DFT results

Formula, System, Method, B(central)–N(leaving) Wiberg index, IAO partial charge of the central B [e], q_IAO(leaving N) [e]
second intermediate in the aqueous cleavage of the B-N bond of B(NH2)(OH)-NHB(NH2)2 (a cluster model of boron nitride) by water (helped by H3PO4), "3 further explicit waters, etchant at 1 mol/L, associative path; at this point: adduct", ωB97M-V/SMD//B3LYP-D4, 0.80, 0.83, -0.84